Relaxed structures from a DFT study of Ca on Ga's site at the perfect basal screw dislocation in GaN (P63mc)

They can include metastable forms and reference structures, such as a clean host or a free molecule. Learned potentials proposed many of the starting structures, and made any amorphous part.

The defect in the dipole's cell (CaGa287N288, net moment 1 μB), relaxed in r2SCAN:
576
Lattice="16.6421 -15.5336 1.5917 16.5744 15.5336 -1.592 0 0 12.7345" pbc="T T T"
N 23.254 7.478 -0.668
Ga 10.363 8.084 -0.628
N 12.204 7.453 -0.474
Ga 21.421 8.103 -0.507
N 21.43 10.055 -0.492
Ga 12.206 10.67 -0.491
N 21.425 4.87 -0.383
Ga 12.219 5.501 -0.414
N 17.736 7.459 -0.402
Ga 15.897 8.091 -0.396
N 15.898 10.042 -0.403
Ga 17.738 10.679 -0.397
N 15.902 4.866 -0.306
Ga 17.74 5.507 -0.313
N 17.734 12.631 -0.327
Ga 15.896 13.264 -0.305
N 12.203 2.264 -0.178
N 17.719 2.274 -0.116
Ga 15.889 2.915 -0.135
Ga 21.323 2.915 -0.135
N 23.01 2.131 -0.039
N 15.924 -0.318 0.146
Ga 17.754 0.326 0.128
N 21.395 -0.373 0.239
Ga 12.239 0.318 0.185
N 3.864 2.273 0.202
N 25.975 2.266 0.238
Ga 29.769 2.917 0.179
N 17.766 -2.907 0.33
Ga 15.928 -2.267 0.304
N 12.246 -2.915 0.39
Ga 21.436 -2.299 0.433
N 10.428 -0.323 0.38
Ga 23.201 0.292 0.384
Ga 10.412 -2.268 0.531
N 23.293 -2.89 0.636
Ga 7.612 2.902 0.558
N 7.614 4.852 0.609
Ga 26.037 5.487 0.614
N 10.407 -5.491 0.653
Ga 23.306 -4.846 0.658
N 27.008 -5.495 0.936
Ga 6.701 -4.851 0.937
Ga 24.199 8.097 0.89
N 6.691 -2.893 0.963
N 24.212 4.84 0.997
Ga 9.443 5.49 0.965
N 9.429 7.444 0.95
Ga 27.012 -2.265 1.055
N 20.494 7.464 1.101
Ga 13.133 8.087 1.125
N 13.135 10.037 1.105
Ga 20.503 10.683 1.115
N 28.846 -2.914 1.194
Ga 4.855 -2.271 1.172
N 27.022 -0.316 1.206
N 9.393 2.249 1.246
Ga 24.108 2.898 1.238
N 13.145 4.861 1.202
Ga 20.495 5.515 1.205
N 14.972 7.455 1.196
Ga 18.657 8.096 1.184
N 18.662 10.047 1.187
Ga 14.974 10.675 1.189
Ga 6.647 0.349 1.313
N 18.654 4.873 1.29
Ga 14.98 5.503 1.272
N 14.972 12.625 1.27
Ga 18.66 13.267 1.272
N 4.84 -0.319 1.385
N 32.537 -0.319 1.442
Ga 28.84 0.317 1.392
Ga 13.133 2.913 1.404
Ga 1.151 0.327 1.471
N 14.964 2.272 1.473
N 20.394 2.263 1.481
Ga 18.6 2.923 1.478
N 15.014 -13.267 1.705
Ga 18.685 -12.613 1.741
Ga 14.997 0.322 1.72
N 28.798 2.266 1.733
N 13.172 -0.322 1.793
N 18.66 -0.326 1.755
Ga 20.483 0.326 1.778
Ga 4.799 2.925 1.833
N 18.7 -10.663 1.903
Ga 15.022 -10.027 1.906
N 15.007 -2.909 1.911
Ga 18.682 -2.272 1.92
Ga 26.962 2.912 1.884
N 13.186 -10.673 1.964
Ga 20.537 -10.022 1.994
N 15.011 -8.08 1.985
Ga 18.694 -7.442 2.005
N 18.693 -5.494 2.001
Ga 15.009 -4.857 1.992
N 20.517 -2.918 2.031
Ga 13.169 -2.27 1.956
Ga 9.445 0.319 1.962
N 6.592 2.242 2.021
N 20.534 -8.074 2.094
Ga 13.171 -7.443 2.052
N 13.172 -5.497 2.071
Ga 20.533 -4.864 2.08
N 24.276 -0.324 2.07
N 9.46 -8.093 2.221
N 9.463 -2.901 2.165
Ga 24.238 -2.265 2.249
N 26.995 4.85 2.156
Ga 6.664 5.487 2.19
Ga 24.234 -7.449 2.302
N 24.239 -5.493 2.272
Ga 9.473 -4.851 2.256
N 7.636 -5.483 2.512
Ga 26.077 -4.859 2.517
Ga 7.64 -2.256 2.544
N 23.265 7.448 2.503
N 26.068 -2.908 2.605
N 10.388 4.851 2.598
Ga 23.262 5.498 2.604
Ga 10.364 8.081 2.556
N 12.205 7.451 2.71
Ga 21.427 8.095 2.675
N 21.435 10.048 2.69
Ga 12.208 10.668 2.692
N 3.922 -2.899 2.765
Ga 29.776 -2.272 2.811
N 7.686 -0.311 2.756
Ga 26.039 0.319 2.812
Ga 10.377 2.908 2.836
N 21.424 4.871 2.796
Ga 12.219 5.5 2.77
N 17.733 7.461 2.784
Ga 15.895 8.092 2.788
N 15.899 10.042 2.779
Ga 17.738 10.68 2.786
N 23.168 2.24 2.909
N 15.898 4.867 2.88
Ga 17.735 5.511 2.875
N 17.736 12.631 2.856
Ga 15.898 13.264 2.876
N 2.08 -0.316 3.036
N 29.781 -0.321 2.965
Ga 3.905 0.338 3.024
Ga 31.609 0.321 3.048
N 12.203 2.264 3.007
Ga 21.369 2.917 3.001
N 17.694 2.273 3.09
Ga 15.873 2.917 3.06
N 17.763 -13.261 3.31
Ga 15.935 -12.618 3.314
N 15.915 -0.32 3.334
Ga 17.742 0.326 3.319
Ga 29.741 2.915 3.339
N 21.433 -0.327 3.418
Ga 12.239 0.319 3.37
N 3.866 2.274 3.384
N 15.941 -10.67 3.484
Ga 17.777 -10.025 3.5
N 17.761 -2.907 3.52
Ga 15.924 -2.268 3.49
Ga 23.243 0.341 3.523
N 25.986 2.255 3.48
N 21.465 -10.658 3.586
Ga 12.251 -10.031 3.581
N 12.24 -8.083 3.647
N 17.771 -8.077 3.59
Ga 15.932 -7.441 3.578
N 15.932 -5.493 3.586
Ga 17.77 -4.855 3.585
N 12.245 -2.917 3.574
Ga 21.452 -2.276 3.617
N 10.428 -0.322 3.564
Ga 21.465 -7.446 3.702
N 21.467 -5.495 3.687
Ga 12.243 -4.864 3.668
Ga 10.412 -2.266 3.716
Ga 7.611 2.903 3.742
Ga 10.397 -7.45 3.8
N 10.404 -5.499 3.832
Ga 23.305 -4.854 3.844
N 23.292 -2.9 3.827
N 7.614 4.852 3.793
Ga 26.049 5.494 3.798
N 23.302 -8.093 3.871
N 27.011 -5.501 4.12
Ga 6.7 -4.844 4.123
N 6.69 -2.89 4.148
Ga 9.444 5.488 4.149
N 9.43 7.441 4.135
Ga 24.201 8.089 4.07
Ga 27.017 -2.271 4.235
N 24.225 4.863 4.182
Ga 24.208 2.916 4.322
N 20.498 7.463 4.282
Ga 13.133 8.085 4.308
N 13.138 10.034 4.288
Ga 20.504 10.681 4.299
N 28.851 -2.918 4.376
Ga 4.854 -2.269 4.356
N 27.036 -0.324 4.38
N 9.393 2.25 4.43
N 13.144 4.861 4.387
Ga 20.498 5.513 4.389
N 14.972 7.455 4.381
Ga 18.66 8.096 4.368
N 18.663 10.047 4.37
Ga 14.976 10.673 4.372
Ga 6.647 0.349 4.497
N 18.661 4.872 4.472
Ga 14.979 5.504 4.458
N 14.979 12.623 4.453
Ga 18.659 13.267 4.456
N 4.839 -0.318 4.569
N 32.542 -0.319 4.619
Ga 28.85 0.315 4.572
N 20.451 2.272 4.63
Ga 13.129 2.914 4.592
Ga 1.154 0.327 4.651
N 14.957 2.271 4.666
Ga 18.633 2.921 4.65
N 15.001 -13.263 4.882
Ga 18.688 -12.612 4.922
N 18.676 -0.318 4.934
Ga 14.993 0.323 4.908
N 28.821 2.261 4.92
N 13.169 -0.322 4.978
Ga 20.501 0.336 4.961
Ga 4.798 2.925 5.016
N 13.182 -10.674 5.145
N 18.701 -10.663 5.085
Ga 15.017 -10.029 5.088
N 15.005 -2.909 5.097
Ga 13.168 -2.271 5.141
Ga 18.687 -2.267 5.102
Ga 9.445 0.321 5.146
Ga 26.996 2.913 5.072
Ga 20.537 -10.023 5.177
N 15.008 -8.08 5.168
Ga 13.168 -7.445 5.233
Ga 18.696 -7.439 5.189
N 18.696 -5.49 5.185
Ga 15.008 -4.857 5.176
N 20.525 -2.904 5.21
N 24.287 -0.311 5.232
N 6.592 2.242 5.205
N 20.534 -8.076 5.278
N 13.171 -5.497 5.254
Ga 20.536 -4.856 5.261
N 9.463 -2.904 5.348
N 27.004 4.852 5.341
N 9.465 -8.088 5.407
Ga 9.472 -4.855 5.437
Ga 24.242 -2.258 5.427
Ga 6.664 5.487 5.375
Ga 24.235 -7.453 5.485
N 24.241 -5.5 5.455
N 7.634 -5.489 5.691
Ga 26.077 -4.863 5.697
Ga 7.641 -2.254 5.729
N 23.267 7.452 5.682
Ga 10.365 8.08 5.74
N 26.068 -2.913 5.784
N 10.388 4.852 5.783
Ga 23.272 5.499 5.787
N 3.922 -2.9 5.947
N 7.687 -0.31 5.939
N 12.206 7.451 5.894
Ga 21.43 8.094 5.859
N 21.435 10.048 5.874
Ga 12.213 10.662 5.875
Ga 29.784 -2.277 5.99
Ga 26.057 0.321 5.975
N 23.208 2.254 5.989
Ga 10.376 2.908 6.021
N 21.431 4.879 5.977
Ga 12.219 5.5 5.955
N 17.735 7.459 5.966
Ga 15.897 8.091 5.972
N 15.899 10.041 5.964
Ga 17.739 10.68 5.97
N 17.736 12.631 6.04
N 29.798 -0.328 6.141
N 15.903 4.866 6.063
Ga 17.74 5.509 6.058
Ga 15.898 13.263 6.061
N 2.079 -0.316 6.22
Ga 3.904 0.339 6.208
Ga 31.622 0.32 6.227
N 12.2 2.264 6.193
Ga 15.889 2.916 6.24
Ga 21.405 2.927 6.167
N 17.718 2.276 6.264
N 17.766 -13.26 6.488
Ga 15.94 -12.616 6.484
N 15.923 -0.317 6.516
Ga 17.752 0.329 6.501
Ga 29.784 2.919 6.501
N 21.45 -0.318 6.598
Ga 12.237 0.319 6.554
N 3.864 2.274 6.567
N 15.943 -10.668 6.663
Ga 17.778 -10.024 6.682
N 17.765 -2.903 6.702
Ga 15.927 -2.267 6.672
N 10.427 -0.322 6.747
Ga 23.255 0.366 6.683
N 26.014 2.25 6.663
N 21.465 -10.658 6.77
Ga 12.257 -10.028 6.764
N 12.242 -8.08 6.831
N 17.772 -8.076 6.772
Ga 15.933 -7.44 6.759
N 15.933 -5.492 6.768
Ga 17.772 -4.853 6.768
N 12.245 -2.916 6.758
Ga 21.46 -2.269 6.799
Ga 21.464 -7.445 6.884
N 21.467 -5.494 6.867
Ga 12.244 -4.863 6.852
Ga 10.412 -2.266 6.899
Ga 7.61 2.903 6.927
Ga 10.4 -7.448 6.986
N 10.405 -5.496 7.015
Ga 23.305 -4.856 7.024
N 23.295 -2.905 7.002
N 7.613 4.853 6.977
Ga 26.049 5.491 6.982
N 23.302 -8.092 7.056
Ga 24.203 8.099 7.249
N 27.013 -5.501 7.303
Ga 6.7 -4.844 7.305
N 6.69 -2.889 7.33
Ga 9.443 5.49 7.333
N 9.43 7.444 7.319
Ga 27.028 -2.288 7.404
N 24.227 4.862 7.358
Ga 4.854 -2.269 7.539
N 27.067 -0.346 7.534
Ga 24.214 2.909 7.471
N 20.496 7.464 7.464
Ga 13.134 8.085 7.494
N 13.137 10.035 7.476
Ga 20.503 10.683 7.481
N 28.861 -2.924 7.557
N 9.391 2.249 7.614
N 13.146 4.861 7.571
Ga 14.982 5.503 7.641
Ga 20.505 5.513 7.574
N 14.974 7.454 7.564
Ga 18.66 8.095 7.55
N 18.662 10.047 7.554
Ga 14.976 10.673 7.557
N 14.976 12.623 7.638
Ga 18.659 13.267 7.64
Ga 6.646 0.35 7.681
Ga 28.876 0.307 7.744
N 18.665 4.874 7.654
N 4.838 -0.318 7.753
N 32.541 -0.32 7.807
Ga 1.154 0.327 7.837
N 14.965 2.272 7.845
N 20.475 2.283 7.801
Ga 13.134 2.913 7.774
Ga 18.652 2.925 7.83
N 15.03 -13.266 8.059
Ga 18.686 -12.613 8.105
N 18.685 -0.315 8.114
Ga 14.998 0.324 8.09
Ga 20.51 0.347 8.139
N 28.895 2.253 8.077
N 13.173 -0.321 8.161
Ga 4.796 2.925 8.201
Ga 27.09 2.9 8.189
N 13.191 -10.671 8.326
N 18.7 -10.663 8.268
Ga 15.023 -10.026 8.27
N 15.007 -2.908 8.279
Ga 13.169 -2.269 8.323
Ga 18.692 -2.265 8.284
Ga 9.444 0.319 8.331
Ga 20.536 -10.023 8.36
N 15.013 -8.078 8.351
Ga 13.172 -7.444 8.416
Ga 18.695 -7.439 8.372
N 13.173 -5.496 8.437
N 18.697 -5.49 8.368
Ga 15.009 -4.856 8.359
Ga 20.537 -4.856 8.442
N 20.529 -2.905 8.388
N 24.316 -0.35 8.393
N 6.59 2.242 8.389
N 20.534 -8.075 8.461
N 9.464 -2.899 8.531
N 27.009 4.837 8.521
N 9.467 -8.087 8.591
N 24.242 -5.494 8.64
Ga 9.474 -4.849 8.619
Ga 24.247 -2.282 8.601
Ga 6.664 5.488 8.558
Ga 24.235 -7.45 8.67
N 23.26 7.482 8.848
N 7.638 -5.48 8.872
Ga 26.081 -4.865 8.882
Ga 7.64 -2.256 8.913
Ga 10.364 8.082 8.926
N 26.08 -2.913 8.966
N 10.388 4.852 8.966
Ga 23.279 5.521 8.968
Ga 21.428 8.102 9.039
N 3.921 -2.898 9.13
N 7.686 -0.311 9.123
Ga 26.078 0.247 9.106
N 23.233 2.194 9.088
Ga 12.219 5.5 9.138
N 12.205 7.452 9.078
N 17.736 7.459 9.15
N 15.899 10.042 9.148
N 21.431 10.055 9.058
Ga 12.209 10.666 9.06
Ga 29.781 -2.28 9.176
Ga 10.377 2.908 9.204
N 15.905 4.866 9.246
N 21.437 4.88 9.159
Ga 17.743 5.508 9.24
Ga 15.898 8.091 9.156
Ga 17.739 10.679 9.154
N 17.734 12.631 9.224
Ga 15.897 13.263 9.246
N 29.79 -0.329 9.335
Ga 21.464 2.928 9.34
N 2.078 -0.316 9.406
Ga 3.904 0.338 9.393
Ga 31.618 0.317 9.416
N 12.202 2.264 9.374
N 17.725 2.275 9.439
Ga 15.894 2.916 9.42
N 17.768 -13.261 9.675
Ga 15.942 -12.619 9.673
N 15.927 -0.317 9.697
Ga 12.239 0.319 9.737
Ga 17.757 0.328 9.681
Ga 29.782 2.914 9.697
N 15.943 -10.67 9.849
N 21.446 -0.326 9.772
Ga 23.25 0.352 9.801
N 26.269 2.129 9.763
N 3.864 2.274 9.752
Ga 12.26 -10.029 9.946
Ga 17.778 -10.026 9.866
Ga 15.934 -7.44 9.944
N 12.246 -2.913 9.941
N 17.766 -2.903 9.881
Ga 15.929 -2.266 9.855
N 10.428 -0.322 9.931
N 21.464 -10.658 9.954
N 12.246 -8.081 10.014
N 17.772 -8.077 9.955
N 15.933 -5.492 9.952
N 21.471 -5.494 10.048
Ga 12.246 -4.859 10.035
Ga 17.772 -4.853 9.95
Ga 21.459 -2.274 9.981
Ga 21.466 -7.445 10.067
Ga 10.412 -2.267 10.084
Ga 7.61 2.903 10.11
N 23.303 -8.092 10.24
Ga 10.407 -7.436 10.164
N 10.408 -5.487 10.196
Ga 23.307 -4.85 10.212
N 23.3 -2.894 10.19
N 7.613 4.852 10.16
Ga 26.037 5.521 10.157
Ga 24.202 8.071 10.433
N 27.01 -5.497 10.492
Ga 6.702 -4.851 10.491
N 6.691 -2.893 10.514
N 24.223 5.03 10.529
Ga 9.443 5.49 10.517
N 9.429 7.443 10.502
Ga 27.016 -2.283 10.6
N 20.5 7.462 10.648
N 28.852 -2.915 10.745
Ga 4.855 -2.271 10.723
N 14.972 7.455 10.747
Ga 13.133 8.087 10.677
Ga 18.662 8.094 10.734
N 13.135 10.038 10.659
N 18.662 10.046 10.738
Ga 14.975 10.674 10.741
Ga 20.502 10.685 10.665
N 27.036 -0.322 10.754
N 9.392 2.249 10.797
N 13.146 4.861 10.754
N 18.666 4.87 10.838
Ga 14.982 5.503 10.823
Ga 20.507 5.507 10.753
N 14.972 12.625 10.822
Ga 18.659 13.268 10.824
N 4.839 -0.319 10.936
Ga 6.646 0.349 10.864
Ga 28.859 0.3 10.938
N 32.538 -0.32 10.995
Ga 1.152 0.327 11.023
N 14.965 2.271 11.023
N 20.487 2.272 10.978
Ca 24.345 2.803 10.989
Ga 13.134 2.913 10.956
Ga 18.658 2.918 11.004
N 15.027 -13.268 11.252
Ga 18.685 -12.613 11.291
N 13.174 -0.321 11.344
N 18.685 -0.317 11.296
Ga 14.998 0.323 11.271
Ga 20.519 0.332 11.326
N 28.868 2.249 11.285
Ga 4.797 2.925 11.385
N 13.19 -10.676 11.513
N 18.7 -10.663 11.453
Ga 15.024 -10.028 11.455
Ga 20.537 -10.022 11.545
N 15.011 -8.08 11.535
Ga 15.01 -4.856 11.543
N 15.008 -2.908 11.461
Ga 13.17 -2.269 11.507
Ga 18.691 -2.267 11.466
Ga 9.445 0.32 11.514
Ga 27.098 2.93 11.478
N 20.534 -8.074 11.644
Ga 13.171 -7.442 11.6
Ga 18.694 -7.442 11.555
N 13.172 -5.496 11.621
N 18.694 -5.494 11.55
Ga 20.534 -4.865 11.623
N 20.523 -2.919 11.563
N 24.267 -0.267 11.609
N 6.591 2.241 11.572
N 9.463 -2.905 11.716
N 27.007 4.853 11.702
Ga 6.664 5.488 11.742
N 9.487 -8.059 11.768
N 24.24 -5.494 11.824
Ga 9.471 -4.858 11.806
Ga 24.234 -2.232 11.788
Ga 24.234 -7.45 11.853
N 7.636 -5.494 12.06
Ga 26.073 -4.853 12.067
Ga 7.64 -2.257 12.096
N 10.388 4.852 12.149
Ga 23.264 5.525 12.133
N 26.062 -2.894 12.154
N 3.921 -2.897 12.315
N 7.687 -0.312 12.307
Ga 29.778 -2.276 12.366
Ga 26.042 0.318 12.361
Ga 10.378 2.908 12.386
N 29.782 -0.325 12.524
N 2.078 -0.315 12.59
Ga 3.904 0.337 12.576
Ga 31.611 0.317 12.602
N 17.765 -13.261 12.862
Ga 15.938 -12.618 12.864
N 15.942 -10.67 13.035
N 21.465 -10.658 13.138
Ga 12.266 -10.021 13.129
Ga 17.778 -10.026 13.051
N 17.771 -8.078 13.14
Ga 15.933 -7.441 13.128
N 15.932 -5.493 13.136
Ga 17.771 -4.856 13.134
N 12.246 -8.079 13.201
N 21.468 -5.491 13.235
Ga 12.245 -4.861 13.22
Ga 21.465 -7.444 13.252
N 23.302 -8.092 13.423
Ga 10.403 -7.441 13.353
